Calculated properties

ωB97X-D3(BJ) run on product complex of the gas-phase silylation Ru(acac)2(CO)2 + SiH2Cl2 → Ru(SiHCl2)(acac)(CO)2 + Hacac, singlet; Hacac: acetylacetone (enol), acac: acetylacetonate finished: Ru–O distance (bond broken in the reaction) = 2.31 Å, Mayer bond order of the Ru–O bond broken in the reaction = 0.17, H–Si distance (bond broken in the reaction) = 5.30 Å, Mayer bond order of the H–Si bond broken in the reaction = 0.00, distance between the Ru and Si atoms that become bonded in the reaction = 2.29 Å, MBO of the Ru–Si bond that forms in the reaction = 1.03